1. lutetium gold germanide (LuAuGe) (space group #186), (11-20)-oriented surface, 8.9 Å film: r2SCAN (remark: doubtful: it includes the strain energy of another functional's geometry) surface energy 1.4 J/m2
2. CoSn2 (space group I4/mcm), (101) surface, 8.2 Å film: PET-OMat-S (machine-learned potential) surface energy 0.7 J/m2
3. HfZrO4 (space group P-421m), (001) surface, 12.9 Å film: r2SCAN surface energy 1.9 J/m2
4. anatase TiO2 (space group #141), (110)-oriented surface, 4.0 Å film: PET-MAD-S 1.6 (machine-learned potential) surface energy 1.8 J/m2; vs measured: TiO2 (anatase, I41/amd): mean surface energy 0.7 J/m²
5. InGaSb2 (space group Cm), (010) surface, 11.4 Å film: LDA (remark: doubtful: it includes the strain energy of another functional's geometry) surface energy 0.5 J/m2
6. NbSiC2 (space group #160), (11-20)-oriented surface, 9.6 Å film: PBE surface energy 1.7 J/m2
7. GaIn2As2Sb (space group #44), (100)-oriented surface, 6.5 Å film: vdW-DF2 (remark: doubtful: it includes the strain energy of another functional's geometry) surface energy 0.4 J/m2
8. VSn2 (space group Fddd), (010) surface, 7.1 Å film: PBEsol surface energy 1.2 J/m2
9. La2SSe2 (space group #187), (11-20)-oriented surface, 9.3 Å film: r2SCAN (remark: doubtful: it includes the strain energy of another functional's geometry) surface energy 0.5 J/m2
10. ordered AlAs0.2Sb0.8 (space group #160), (11-20)-oriented surface, 8.6 Å film: PET-OMat-S (machine-learned potential) surface energy 0.5 J/m2
11. chalcopyrite SnBeAs2, (110)-oriented surface, 4.0 Å film: PBEsol surface energy 0.7 J/m2
12. palladium nickel silicide (PdNiSi2) (space group #31), (010)-oriented surface, 5.3 Å film: LDA surface energy 2.1 J/m2
13. hcp Ag (space group P63/mmc), (0001) surface, 7.1 Å film: WC surface energy 1.0 J/m2; vs measured: Ag (Fm-3m): mean surface energy 1.14 J/m² (crystal-vapour)
14. MnS (space group Fm-3m), (110) surface, 10.1 Å film: PET-OMat-S (machine-learned potential) surface energy 0.8 J/m2
15. intermetallic Ti5Nb (space group #8), (010)-oriented surface, 7.1 Å film: r2SCAN surface energy 2.1 J/m2
16. zinc oxide (ZnO), (10-10)-oriented surface, 11.2 Å film: PBE (remark: doubtful: it includes the strain energy of another functional's geometry) surface energy 0.9 J/m2